| crystal | symmetry | system | functional | remark | result |
|---|---|---|---|---|---|
| silicon (100)-(2×1) with each dimer atom bonded to one chlorine, after 3.4 per nm² of the chlorine is replaced by fluorine | - | one impact of a neutral 25 eV Ar atom, 0° incidence, line of flight 1.55 Å from F located 1.5 Å above the top and 1.89 Å from Si located at the top, surface temperature 0 K, depths relative to the host's highest atom, below positive | r2SCAN molecular dynamics | one trajectory, not a mean | kinetic energy of the target slab 482.5 fs into the simulation 8.36 eV; kinetic energy of the target slab 524.5 fs into the simulation 8.58 eV |
| ordered Hf0.5Zr0.5O2 | Pc | (Al_{Hf}–La_{Zr}) defect complex, polar orthorhombic phase, Hf and Zr in alternate (001) planes, charge -1, spin 1/2, about C1 symmetry, nucleus: O with 2 Zr at 2.04 to 2.17 Å and 1 Hf at 2.13 Å, 4.57 Å from the atom with the most spin | DD-PBE0 on HSE06 geometries | this charge is never the stable one | isotropic part of the ¹⁷O hyperfine tensor -5.96 MHz; ¹⁷O dipolar hyperfine coupling T (A∥ = a_iso + 2T) -5.74 MHz; quadrupolar coupling constant χ of oxygen-17 1.33 MHz; atomic spin population (Voronoi partitioning) 0.033 electrons |
| Ca at the Σ3 (110) twist grain boundary in bcc Mo | - | substituting on the most open Mo site, one solute atom per 0.84 nm² | r2SCAN meta-GGA | this method missed its lab check | energy of the segregated solute minus that of the solute on a substitutional site in bulk Mo 0.03 eV |
| amorphous In-Ga oxide (In:Ga = 1:2) | - | In atom (neighbours O at 2.11, 2.17, 2.23, 2.27 and 2.35 Å; H at 1.85 Å; nearest metal Ga at 3.06 Å; 1.85 Å from the defect) at interstitial H (charge -1; as H on metal; nearest metals In at 1.8 Å, In at 2.0 Å, Ga at 2.7 Å, Ga at 2.9 Å and Ga at 3.0 Å) | r2SCAN meta-GGA | not checked against measurements; a learned potential made the glass; usually not the lowest form at this charge; without the cell's charged background, about 0.2 eV higher per unit of positive charge; with the core hole its sign may differ | initial-state indium 1s core-electron binding energy minus its mean value in the film without defects -0.16 eV; initial-state In 1s core-level binding energy shift relative to the same atom in the defect-free structure -0.25 eV |
| amorphous GaZnO_x (Ga/Zn = 1/1) | - | Ga atom (bonded to 4 O; 3.86 Å from the defect) at interstitial H (charge -1; as H on metal; nearest metals Zn at 1.6 Å, Zn at 1.6 Å, Ga at 2.7 Å, Ga at 3.0 Å and Ga at 3.4 Å) | r2SCAN meta-GGA | such values missed their lab check; a learned potential made the glass; usually not the lowest form at this charge; includes a lasting rearrangement of the glass | ⁷¹Ga C_Q 8.0 MHz; asymmetry η_Q of the quadrupole coupling tensor 0.36 |
| monoclinic ZrO2 | P21/c | Si on Zr's site next to a vacancy of O, charge -1, spin 1/2, on the O site with 3 Zr at a mean 2.09 Å, about C1 symmetry, nucleus: Si with 2 O at 1.69 to 1.72 Å and 1 Zr at 2.77 Å, part of the defect and with the most spin | HSE06 hybrid DFT | the isotropic part lacks core polarization | weakest principal silicon-29 hyperfine coupling -634 MHz; ²⁹Si principal hyperfine coupling constant (intermediate in magnitude) -645 MHz; ²⁹Si principal hyperfine coupling constant of largest magnitude -819 MHz |
| LiF (100) | - | reaction Li* + F* + Htfac(g) → Li vacancy + Li(tfac)(g) + HF(g) (tfac = trifluoroacetylacetonate) at a top Li atom (originally bonded to 5 F), 1.18 nm^2 surface supercell | HSE06-D3(BJ)//r2SCAN+rVV10 | r2SCAN+rVV10 missed its lab check on which materials etch | net reaction energy per atom removed 3.30 eV |
| 4H-SiC | P63mc | S on C's site next to vanadium (V, which isn't a vacancy) on Si's site, 4H polytype, charge 0, spin 3/2, on the quasi-cubic site of C and the quasi-cubic site of Si, about Cs symmetry, nucleus: Si with 4 C at 1.83 to 1.93 Å, 2.68 Å from the atom with the most spin | HSE06 hybrid DFT | the isotropic part lacks core polarization | Si-29 contact hyperfine constant -7.85 MHz; axial component b of the ²⁹Si hyperfine tensor (A∥ = a + 2b) -0.62 MHz |
| the reaction CH3C(CH3)O* → CH3C(CH2)O* + H* on W(110) | - | - | harmonic transition-state theory on rev-vdW-DF2 | this method missed its lab check on barriers | base-10 logarithm of the forward reaction rate constant in s⁻¹ at 200 °C 9.1; base-10 logarithm of the forward reaction rate constant in s⁻¹ at 300 °C 9.8; base-10 logarithm of the forward reaction rate constant in s⁻¹ at 400 °C 10.3; log10 of the reverse rate coefficient in s⁻¹ per surface site at 300 °C, for unit coverages of the reacting species 2.9; log₁₀ of the surface reaction probability per collision from the gas phase at 300 °C 0.0 |
| reaction Rh(acac)(CO)2* → Rh(CH3C(O)CHC(CH2)O)(CO)2* + H* on Rh(211) precovered with 7.9 O per nm² | - | 1.78 nm² cell, acac: acetylacetonate | harmonic transition-state theory on rev-vdW-DF2 | this method missed its lab check on clean surfaces' barriers; the layer rearranges into a higher form than its reference, and a lower one may exist; may be too fast, as any rise to the separated fragments isn't counted | log10(s_r) at 300 °C, with s_r the reactive sticking coefficient without blocking by the layer -1.1 |
| polar orthorhombic (Pca21) Hf0.5Zr0.5O2 with Mg on 6.25% of the cation sites and W on 6.25% of the cation sites | - | stress-free, one quasi-random Hf14Zr14Mg2W2O64 cell, uniform polarization reversal through the tetragonal structure | r2SCAN+rVV10 | the tetragonal structure is distorted | transition-state cell volume normalized per cation site 33.49 Å^3; calculated bandgap (at the transition state) 3.2 eV |
| amorphous InZnO_x (In/Zn = 2/1) | - | In atom (neighbours O at 2.10, 2.13, 2.16, 2.16, 2.22 and 2.54 Å; nearest metal In at 3.13 Å; 2.95 Å from the defect) at interstitial H (charge +1; as a hydroxyl; nearest metals In at 2.6 Å, Zn at 2.6 Å, In at 2.7 Å, In at 2.7 Å and In at 3.0 Å) | r2SCAN ΔSCF | not checked against measurements; a learned potential made the glass; includes a lasting rearrangement of the glass; without the cell's charged background, about 0.2 eV higher per unit of positive charge | In 3d core-level shift (CLS) from the mean In binding energy in the pristine film -0.04 eV |
| amorphous InZnO_x (In/Zn = 1/1) | - | Zn atom (bonded to 4 O; to 5 O without the defect; 3.81 Å from the defect) at interstitial H (charge +1; as a hydroxyl; nearest metals Zn at 2.2 Å, In at 2.6 Å, In at 2.7 Å, In at 2.7 Å and In at 2.9 Å) | LAK on r2SCAN geometries | such values missed their lab check; a learned potential made the glass | ⁶⁷Zn quadrupolar coupling constant C_Q 19.4 MHz |
| the reaction Ru(acac)2(CO)2* → Ru(acac)(CO)2* + acac* on Ru(10-15) precovered with 4.1 CH3 per nm² | - | 1.69 nm² cell, acac: acetylacetonate | RPBE//rev-vdW-DF2 | any barrier to entering the layer is left out; DFT didn't follow the whole path | E_TS relative to the gas-phase reactant 2.76 eV |
| InAs(001)-β2(2×4), clean | - | reaction Zn(C2H5)2(g) → ZnC2H5* + C2H5* (dissociative adsorption) at the two atoms of one dimer (bare As and bare As), top-dimer site, 2.96 nm² simulation cell | r2SCAN+rVV10 | not checked against measurements | adsorption energy before reaction (negative if bound) -0.76 eV; energy of reaction, from isolated reactants to product -1.53 eV |
| amorphous InGaO_x (In/Ga = 1/5) | - | O atom (bonded to 1 In and 2 Ga; 2.72 Å from the defect) at an O vacancy (charge 0; the missing O was bonded to 1 In and 2 Ga; nearest metals Ga at 1.6 Å, Ga at 2.1 Å, In at 2.2 Å, Ga at 3.0 Å and Ga at 3.3 Å) | HSE06 on r2SCAN geometries | such values missed their lab check; a learned potential made the glass | C_Q(¹⁷O) -4.64 MHz |
| amorphous InGaZnO4 surface with 6.9 OH groups per square nanometer | - | reaction O-H* + Zr(NEtMe)4 → O-Zr(NEtMe)3* + HNEtMe (first ligand exchange), slab area 1.16 nm² per cell | HSE06-D3(BJ)//r2SCAN+rVV10 | not checked against measurements; one patch of a glass that a learned potential made | energy of the separated products relative to the separated reactants for the best site identified -2.42 eV |
| AlSb | - | H_{Sb}, zero net charge, vacancy-interstitial-type complex with hydrogen off-center, concentration 1x10^20 cm^-3 | PBEsol (partly with r2SCAN force constants) + T-matrix and Boltzmann transport | the same calculation in r2SCAN missed its lab check; rough, as an atom is too loosely held to be harmonic | mean inverse phonon lifetime at 0.5 THz from defect-induced force-constant changes alone 210 ns⁻¹; mean inverse phonon lifetime at 1 THz from defect-induced force-constant changes alone 16 ns⁻¹; mean inverse phonon lifetime at 1.5 THz from defect-induced force-constant changes alone 81 ns⁻¹; mean inverse phonon lifetime at 2 THz from defect-induced force-constant changes alone 98 ns⁻¹; mean inverse phonon lifetime at 3 THz from defect-induced force-constant changes alone 140 ns⁻¹ |
| stibnite Sb2S3 | - | K_{i} | r2SCAN+rVV10 with HSE06 band edges | the carriers may be the host's own; a lower state may be missing; a further charge may be stable | only stable charge state q 1 e |
| H/Ge(100)-(2×1) with H-Ge-Ge-H dimers | - | etch step (*Ge)2(*GeH)Ge• + Br2(g) → (*Ge)2(*GeH)GeBr + Br(g) (the dangling bond taking Br from Br2), supercell cross-section 1.28 nm² | HSE06-D3(BJ)//r2SCAN+rVV10 | not checked against measurements; other bonds change too; without the halogen atom's spin-orbit coupling | E(separated products) − E(separated reactants) -1.17 eV; reaction energy from separated reactants to adsorbed products -2.37 eV |
| SiH2I2 + CH3C(O)OH → SiH2IOC(CH3)(O) + HI (gas-phase protonolysis) | - | - | ωB97M-V//ωB97X-D3(BJ) | - | Eckart tunnelling correction κ for the highest-energy TS at 100 °C 1; Eckart tunnelling correction κ for the highest-energy TS at 200 °C 1; Eckart tunnelling correction κ for the highest-energy TS at 300 °C 1; Eckart tunnelling correction κ for the highest-energy TS at 400 °C 1 |
| Si dangling bond (backed by three O) with added SH near the interface of SiO2 on Si0.75Ge0.25(110) strained to Si | - | z = 4.3 Å into amorphous SiO2, with z = 0 at interface 2 | HSE06 hybrid DFT | one site in one model; the site was built around H, so may be tight; a lower structure may be missing; not checked against measurements | passivation reaction energy (negative if exothermic) exchanging atoms with orthorhombic S8 and H2 molecules (Fermi level at mid-gap of Si0.75Ge0.25) -2.15 eV; ΔE_pass for H2S → 1/2 H2 passivation (exothermic < 0), E_F at midgap of Si0.75Ge0.25 -1.73 eV |
| gaseous Sb(tBu)Cl2 | - | name: (tert-butyl)dichloroantimony | G0W0@ωB97X-D3(BJ)//ωB97X-D3(BJ) | not checked against measurements | BE of occupied level 14 (levels counted from the highest, degeneracies grouped) 19.0 eV; BE of occupied level 15 (levels counted from the highest, degeneracies grouped) 22.7 eV; BE of occupied level 16 (levels counted from the highest, degeneracies grouped) 24.5 eV; BE of occupied level 17 (levels counted from the highest, degeneracies grouped) 25.1 eV; BE of occupied level 18 (levels counted from the highest, degeneracies grouped) 25.8 eV |
| intermediate in the gas-phase exchange of ligands between AlF3 and BBr3 to give AlBrF2 and BBr2F | - | S = 0, new bonds formed and old bonds not yet broken | ωB97X-D3(BJ) | - | r_Al–F (bond cleaved in the reaction) 1.83 Å; Al-F MBO (bond broken on reaction) 0.58; r_B–Br (bond cleaved in the reaction) 2.21 Å; B-Br MBO (bond broken on reaction) 0.69; Al-Br internuclear distance for the bond formed in going from reactants to products 2.35 Å; Mayer bond order of the Al–Br bond formed in the reaction 0.80 |